Task: estimate the r2SCAN+rVV10 result for the band of the symmetric C-H stretch of CH2 bonded to C and three Ru (one mode per cell) at the reacting site after the step ZnEt2 → ZnEt* + Et* on clean Ru(0001) (1.0 nm² per periodic cell) (remark: not checked against measurements; the product may have lower forms).
Answer: absolute IR intensity A per cell (E-field perpendicular to the surface) 2.1 km/mol

Task: estimate the rev-vdW-DF2 result for the band of the bend of OH bonded to Ga and In (the 2nd highest in wavenumber of 4 such; one mode per cell) at the reacting site before the step O-H* + MoO2Cl2 → O-MoO2Cl* + HCl on OH-terminated amorphous InGaZnO4 (6.9 OH nm⁻²) (1.2 nm² per periodic cell) (remark: not checked against measurements; one small patch, and a learned potential made the glass).
Answer: absolute IR intensity A per cell (E-field perpendicular to the surface) 6.6 km/mol

Task: estimate the r2SCAN+rVV10 result for the band of the N-H stretch of weakly hydrogen-bonded NH2 bonded to Si (one mode per cell) at the reacting site after the step N-H* + HfI4 → N-HfI3* + HI on β-Si3N4(0001) with 6.0 NH2/nm² and 6.0 NH/nm² (1.5 nm² per periodic cell) (remark: not checked against measurements; the product may have lower forms).
Answer: absolute IR intensity A per cell (E-field perpendicular to the surface) 28 km/mol

Task: estimate the rev-vdW-DF2 result for the band of the torsion of OH bonded to Si (mixed with the Hf-C stretch of CH3 bonded to Hf; one mode per cell) at the reacting site after the step O-H* + HfCp2Me2 → O-Hf(C5H5)2Me* + CH4 on low-cristobalite SiO2(101) (single-silanol coverage: 4.9 nm⁻²) (1.6 nm² per periodic cell) (remark: not checked against measurements; the product may have lower forms).
Answer: absolute IR intensity A per cell (E-field perpendicular to the surface) 7.6 km/mol

Task: estimate the DFT-PBEsol result for the band of the Si-N stretch of NH bonded to Mo and Si (mixed with the Mo-N stretch of NH bonded to Mo and Si; the higher in wavenumber of 2 such; one mode per cell) at the reacting site after the step N-H* + MoO2Cl2 → N-MoO2Cl* + HCl on fully passivated Si(100)-2×1 with one NH2 on each dimer atom along one side of the row and one H on each along the other (1.2 nm² per periodic cell) (remark: not checked against measurements; the product may have lower forms; rough, from few k-points).
Answer: infrared band strength per cell, summed over the two in-plane axes 320 km/mol

Q: What does DFT-PBEsol give for the band of the bend of OH bonded to two Hf (the 3rd highest in wavenumber of 4 such; 4 modes per cell) at the reacting site after the step O-H* + HfCl4 → O-HfCl3* + HCl on hydroxylated monoclinic HfO2(001), with 7.6 bridging OH per nm² (1.1 nm² cell) (remark: not checked against measurements; the product may have lower forms)?
A: The absolute IR intensity A per cell (E-field perpendicular to the surface) is 20 km/mol.

Q: What does DFT-PBEsol give for the band of the antisymmetric deformation of CH3 bonded to Al (4 modes per cell) at the reacting site after the step O-SiMe3* + AlMe3 → O-AlMe2* + SiMe4 (earlier: SiMe3(NMe2) binds at O-H and loses NMe2 as HNMe2) on surface-hydroxylated α-Al2O3(0001) with bridge-bonded OH at an areal density of 15.3 nm⁻² (1.4 nm² per periodic cell) (remark: not checked against measurements; the product may have lower forms; rough, from few k-points)?
A: The infrared band strength per cell, summed over the two in-plane axes is 2.8 km/mol.

Task: estimate the r2SCAN+rVV10 result for the band of the skeletal bend at Si bonded to three F and Mo (mixed with the Mo-F stretch of F bonded to Mo and Si; the lower in wavenumber of 2 such; one mode per cell) at the reacting site before the step F* + SiF3* → SiF4 (earlier: SiF4 dissociates at its bond to F) on clean Mo(110) (1.1 nm² per periodic cell) (remark: not checked against measurements).
Answer: absolute IR intensity A per cell (E-field perpendicular to the surface) 0.0 km/mol